Computed values

* ScHfRuFe in F-43m: MACE-MPA-0 (machine-learned potential) softest optical mode frequency at q = 0 (negative if unstable) 148.8 cm-1
* PbZnSn2Se4 in Pmmm: MACE-MPA-0 (machine-learned potential) bulk modulus K 50 GPa